Task: estimate the r2SCAN result for an O atom (bonded to 2 Ga and 1 Zn; 2.99 Å from the defect) at an O vacancy (charge +2; the missing O was bonded to 3 In and 1 Ga; nearest metals In at 2.4 Å, In at 2.6 Å, Ga at 2.7 Å, In at 3.0 Å and Zn at 3.6 Å) in underdense amorphous InGaZnO4 of density 4.75 g/cm³ (remark: such values missed their lab check; a learned potential made the glass; the structure isn't a minimum in HSE06; includes a lasting rearrangement of the glass).
Answer: ¹⁷O quadrupole coupling C_Q (eQV_zz/h) 4.75 MHz and EFG asymmetry parameter η 0.82